Simulation summary

compound & space group & system & functional & remark & result \\
\hline
PbZnS2 & Cm & -1.5% biaxial strain in the (010) plane & DFT (LDA) & - & calculated smallest direct gap 1.414 eV \\
CsYCdN2 & P-4m2 & - & PET-MAD-S 1.6 (machine-learned potential) & without LO-TO splitting & highest zone-center phonon frequency 409 cm⁻¹ \\
TiSnSSe$_{3}$ & - & nanosheet, uniaxial Δa/a$_{0}$ = +2%, with a the shortest lattice vector & WC+SOC & doubtful & work function 5.89 eV \\
K$_{2}$VNbO$_{6}$ & Fm-3m, No. 225 & - & SevenNet-0 (machine-learned potential) & - & elastic constant C11 119.3 GPa; elastic constant C12 189.8 GPa; elastic constant C44 80.41 GPa \\
HfZrO$_{4}$ & Cmmm, No. 65 & - & LDA (VWN) & doubtful: it includes the strain energy of another functional's geometry & energy relative to the P21/c structure 0.61 meV/atom \\
Sn$_{3}$C$_{5}$ & P-43m, No. 215 & - & PET-OMAD-S (machine-learned potential) & - & volume 12.8 Å³ per atom \\
RbAu$_{2}$Br$_{3}$ & Cmcm, No. 63 & - & LAK & - & calculated band gap 1.84 eV \\
Se & P3121 & - & PET-OMat-S+D3(BJ) (machine-learned potential) & - & lowest optical phonon at the zone centre (negative if imaginary) 114.3 cm⁻¹ \\